Calculations on GeS10Zn9 (C2221) with r²SCAN yield a volume of 20.0 Å³ per atom.

With r²SCAN, we obtain for AcCo2Si2 (P21/c) a shear modulus of 54 GPa and a Young's modulus of 142 GPa.

Calculations on the (010) surface of La2RuCu2 (Cmcm) with RPBE (remark: on (010), next to La and Ru) yield an energy of N2's fragments side by side in RPBE of -1.06 eV.

With HSE06, we obtain for O8W2Zr (C2) a computed band gap of 2.72 eV. Measurements on O8W2Zr (P213) find a band gap of 4.0 eV (powder).

Calculations on OZr3 (P63/mcm) with r²SCAN yield a formation energy of -1.44 eV per atom.

Calculations on LuAlO3 (Pnma) with HSE06 yield a computed band gap of 7.72 eV.

Calculations on CaMgMnO4 (Pmc21) with r2SCAN+U yield a density of 4.26 g/cm³.

Calculations on the (001) surface of TaNbIr (Cmmm) with r²SCAN yield an adsorption energy of whole CH4 in r2SCAN of -0.29 eV.

With r²SCAN, we obtain for LuO4Pa (I41/amd) a volume of 12.5 Å³ per atom.

Calculations on L12 Fe3Pt (Pm-3m) with r²SCAN yield a formation energy of -0.15 eV per atom.

With r²SCAN, we obtain for Cu3SbTe4 (I-42m) a density of 6.13 g/cm³, an energy above competing phases of 11 meV/atom, a cohesive energy of 3.00 eV/atom and a states at Fermi level of 0.26 per eV per atom.

With r²SCAN, we obtain for NaSr5GeSe5 (Pm) a shear modulus of 22 GPa and a Young's modulus of 55 GPa.